r2SCAN meta-GGA run on Ba16 Gd1 O40 Sc15(1 0 -1) surface (#1) finished: surface energy = 0.89 J/m2
r²SCAN+rVV10 run on As4 S6(2 1 0) surface (#227) finished: surface energy = 0.09 J/m2
r2SCAN meta-GGA run on Al1 F6 Sc1(1 0 0) surface (#225) finished: surface energy = 0.77 J/m2
r2SCAN meta-GGA run on MnAuSn (F-43m), (210) surface finished: surface energy = 1.11 J/m2
r2SCAN meta-GGA run on CsZnScTe3 (Cmcm), (010) surface (remark: may be polar) finished: surface energy = 0.57 J/m2
r2SCAN meta-GGA run on Mn2Fe3 (C2/c), (112) surface finished: surface energy = 1.93 J/m2
r2SCAN meta-GGA run on Be6TeS5 (P3m1), (11-20) surface finished: surface energy = 0.34 J/m2
r²SCAN+rVV10 run on As1 In3 Te3(2 0 -1) surface (#8) finished: surface energy = 0.49 J/m2
r2SCAN meta-GGA run on Al4 Fe3(2 0 1) surface (#12) finished: surface energy = 1.97 J/m2
r²SCAN+rVV10 run on Ba2Ir (P63/mmc), (11-21) surface finished: surface energy = 0.25 J/m2
r2SCAN meta-GGA run on O4 Tl2 W1(1 1 0) surface (#5) finished: surface energy = 0.18 J/m2
DFT (PBEsol) run on Be1 Cd2 Mg1 Te4(1 0 2) surface (#82) finished: surface energy = 0.33 J/m2